monoclinic TlInBi2O8 (C2/m, no. 12) | SevenNet-0 (machine-learned potential) (remark: doubtful: the cell and its end members may not have kept one structure) | E_mix (ref. InBiO4 and TlBiO4, both Cmcm) 90.88 meV per atom